DFT results

According to HSE06-D3(BJ)//r2SCAN+rVV10, the etch step *HfF4 + HF(g) → *HfF4-F + H (on 1 O) (HF splitting its H-F bond) on amorphous-phase HfO2, θ(F) = 6.7 nm⁻² (initial first coordination shell of one Hf: O at 1.96, 2.03, 2.03 Å and F at 2.16, 2.18, 2.25, 2.43 Å, in-plane cell area 1.19 nm²) (remark: not checked against measurements; one patch of a glass that a learned potential made; one site of one small amorphous model; the surface is metastable, as it has a lower form) has an adsorption energy before reaction (negative if bound) of -1.06 eV.